formula  case  theory  Si–P(leaving group) distance [Å]  imaginary frequency magnitude [cm-1]
second transition state in the aqueous oxidation of the Si-P bond of SiH2(OH)-PH2 (a cluster model of phosphorus-doped silicon) by H2O2 with F⁻  3 further explicit waters, etchant at 1 mol/L, its parts already together, multistep oxidation; at this point: P-O forms, Si-P breaks, O-O breaks and 2 H transfers  B3LYP-D4/C-PCM  2.487  404